Calculated properties

[r²SCAN+rVV10] wurtzite Al0.67Sc0.33N(0001) film sandwiched between two Pt(111) electrodes under short-circuit boundary conditions, 8 cation planes thick, ordered alloy with zigzag chains of the rarer cation, fcc Pt strained to fit the film, single domain, with In in place of all the outermost cations at its top interface, polarized toward the top interface (remark: not checked against measurements; a band edge is near the Fermi level in r2SCAN+rVV10, so carriers may spill into the film): Ez in the film (+z along the out-of-plane polarization) = 7.6 MV/cm